Q: What does HSE give for barium aluminate (BaAl2O4) (space group P2_1/m, monoclinic)?
A: The ΔH_f is -3.07 eV per atom.
Measurements on BaAl2O4 (P63) find a formation enthalpy of -2327.6 kJ/mol (298 K).

Task: estimate the GGA-PBEsol result for Zr2Ir2GaAl (space group Amm2, orthorhombic) (remark: doubtful: it relaxed to a cell whose proportions differ from the given one's by over 8%).
Answer: computed energy band gap 0.00 eV

Q: What does GGA-PBEsol give for the (110) surface of Cr2CoGe (space group F-43m) (4.0 Å film) (remark: doubtful: the result may have an error that comes from the set-up or the analysis)?
A: The magnetic moment per atom is 0.21 μB/atom.

Task: estimate the r²SCAN result for CdAtCl (space group C2, monoclinic).
Answer: conduction-band effective mass 0.33 mₑ

Q: What does r2SCAN+D4 give for the (010) surface plane of Cs2BaI4 (space group C2/m, monoclinic) (t_film = 12.7 Å)?
A: The electron affinity χ is 2.00 eV.

Task: estimate the LDA result for neptunium trihydride (NpH3) (space group P-3m1, trigonal).
Answer: electronic density of states near the Fermi level (within about 0.4 eV) 1.278 states/eV per atom and max. atomic spin moment m_s 2.724 μ_B

Task: estimate the PBEsol+SOC result for RhCo3Ni2 (space group P3m1).
Answer: electronic density of states near the Fermi level (within about 0.2 eV) 1.270 states/eV per atom, max. atomic spin moment m_s 1.700 μ_B and magnitude of the largest atomic orbital magnetic moment 0.080 μ_B

Q: What does GGA-PBEsol give for the (11-20) surface plane of La2CoSi (space group R3m, rhombohedral) (t_film = 8.1 Å)?
A: The specific surface energy is 1.06 J m-2.

Q: What does r²SCAN give for S substituting for As (site 2 of 3) in Ga7P4As3 (space group Cm) (1 in 9) (remark: doubtful)?
A: The substitutional energy is 0.55 eV.

Task: estimate the GGA-PBEsol result for Ga8PGeAs5Sb (space group P1) (middle pair) (remark: doubtful: the reference from which the result counts may be unsound).
Answer: defect pairing energy (negative when pairing is favourable) 0.055 eV

Task: estimate the r2SCAN+D4 result for InGa3P3As (space group R3m, rhombohedral).
Answer: computed lowest direct band-gap energy E_dir 0.809 eV

Q: What does rev-vdW-DF2 give for a neutral copper interstitial (Cu_i) in Ga3Al4P6As (space group R3m, rhombohedral) (56-atom cell, μ_i = μ_i(pure element)) (remark: doubtful: it includes the strain energy of another functional's geometry)?
A: The formation enthalpy is 1.92 eV.

Task: estimate the r²SCAN result for a nickel substitutional on arsenic (Ni_As) in cadmium diarsenide (CdAs2) (space group I4_122, tetragonal) (on 1 of 16 sublattice sites).
Answer: computed width of the largest electronic gap close to E_F 0.240 eV and computed highest occupied to lowest unoccupied eigenvalue gap 0.000 eV
When undoped CdAs2 (I4122) is measured, the band gap is 1.0 eV (298 K).

Task: estimate the vdW-DF3-opt2 result for a neutral tellurium-on-selenium antisite defect (Te_Se) in a sheet of Te2As2Se (60-atom supercell).
Answer: ionisation energy 5.12 eV

Q: What does GGA-PBEsol give for the (100) surface plane of IrAl3 (space group P4_2/mnm, tetragonal) (t_film = 6.5 Å)?
A: The E_vac − E_F is 4.46 eV.

Q: What does HSE give for the neutral oxygen self-interstitial (O_i) in BaTi2Nb2O6 (space group P4/mmm, tetragonal) (33-atom cell, μ_i = μ_i(pure element)) (remark: doubtful: it includes the strain energy of another functional's geometry)?
A: The formation enthalpy is -3.56 eV.

Task: estimate the GGA-PBEsol result for a cadmium substitutional on silver (Cd_Ag) (site 4 of 6) in AuAg3In2 (space group P3m1, trigonal) (on 1 of 24 sublattice sites).
Answer: electronic density of states near the Fermi level (within about 0.4 eV) 0.327 states/eV per atom

Q: What does GGA-PBEsol give for the (001) surface of WAg (space group Cmme) (9.3 Å film)?
A: The electronic density of states near the Fermi level (within about 0.2 eV) is 0.595 states/eV per atom.

Q: What does r2SCAN+SOC give for the (001) surface plane of BaAg4Sb2 (space group P4_2/mnm, tetragonal) (t_film = 11.2 Å)?
A: The E_vac − E_F is 3.99 eV.

Task: estimate the r2SCAN+rVV10 result for a neutral Sr vacancy in SrPt3Si2 (space group P63/mmc) (36-atom cell) (remark: doubtful).
Answer: electronic density of states near the Fermi level (within about 0.4 eV) 0.413 states/eV per atom

Q: What does MACE-MPA-0 (machine-learned potential) give for YLuTa2O8 (space group I-4, tetragonal)?
A: The maximum zone-centre phonon frequency ω_max of the modelled cell is 787.7 cm^-1.

Q: What does rMS-RPBEl give for the (010) surface plane of Ga2Al3AsSb4 (space group Cm, monoclinic) (t_film = 8.6 Å)?
A: The electron affinity χ is 3.90 eV.

Q: What does r2SCAN+SOC give for a neutral palladium-on-iridium antisite defect (Pd_Ir) (4-fold site) in Y2Ir3PdGa4 (space group P-4m2, tetragonal) (30-atom supercell)?
A: The electronic density of states near the Fermi level (within about 0.4 eV) is 0.538 states/eV per atom.

Task: estimate the GGA-PBEsol result for BaCu2Al (space group R-3m, rhombohedral).
Answer: average volume per atom 22.2 Å^3/atom